{"compound": "a-Si3N4 with 4.3 F/nm² and 4.3 NH/nm²", "system": "surface N atom (bonded to H and Si, and to W of the adsorbate; level with the adsorbate-free surface's top heavy atom) beside reacted WF6 (split into F5W (on N) and F (on Si)), adsorbed at an areal density of 0.86/nm²", "method": "HSE06 ΔSCF on r²SCAN+rVV10 geometries", "remark": "its lab check passed, but had no case like this; one small patch, and a learned potential made the glass; the surface is metastable, as it has a lower form; other products may be lower", "N 1s BE (vs. E_vac of the adsorbate-free surface, one-point calibration to experiment) [eV]": 403.64, "N 1s core-level shift with respect to the substrate line [eV]": 0.73}
{"compound": "hydroxylated m-HfO2(-111) with terminal and bridging OH coverages of 2.3 and 2.3 nm⁻²", "system": "N atom (in C6H17HfN3; bonded to 2 C and Hf, and to Hf of the surface; N-C 1.38 to 1.47 Å, N-Hf 2.25 Å, N-surface Hf 2.39 Å) of the adsorbed product of the step O-Hf(NMe2)3* + O → O-Hf(NMe2)2(NMeCH2)* + OH (earlier: Hf(NMe2)4 binds at O-H and loses NMe2 as HNMe2), adsorbed at an areal density of 0.76/nm²", "method": "r²SCAN ΔSCF on r²SCAN+rVV10 geometries", "remark": "its lab check passed, but had no case like this; the product may have lower forms", "N 1s BE (vs. E_vac of the adsorbate-free surface, one-point calibration to experiment) [eV]": 403.59}
{"compound": "clean m-ZrO2(-111)", "system": "N atom (in C2H6N; bonded to 2 C, and to Zr of the surface; N-C 1.44 to 1.45 Å, N-surface Zr 2.09 Å) of the adsorbed product of the step Hf(NMe2)3* → Hf(NMe2)2* + NMe2* (earlier: Hf(NMe2)4 dissociates at its bond to NMe2), adsorbed at an areal density of 0.75/nm²", "method": "HSE06 ΔSCF on r²SCAN+rVV10 geometries", "remark": "its lab check passed, but had no case like this; the product may have lower forms", "N 1s BE (vs. E_vac of the adsorbate-free surface, one-point calibration to experiment) [eV]": 402.07}
{"compound": "TiN(001)/a-ZrO2/TiN(001) stack with 5.2 extra O atoms per nm²", "system": "N atom (bonded to 5 Ti at 2.06 to 2.15 Å; 3.1 Å from the defect's centre; in the electrode's outer plane) at N on O's site (2.0 Å into the amorphous ZrO2 from the electrode's outer plane) in a stack", "method": "r²SCAN ΔSCF", "remark": "atoms' shifts narrowly missed their lab check; one small model of the interface", "N 1s BE (vs. E_F, calibrated to one measured line) [eV]": 396.35, "N 1s binding energy shift with respect to the average peak position within the electrode without the defect [eV]": -0.93}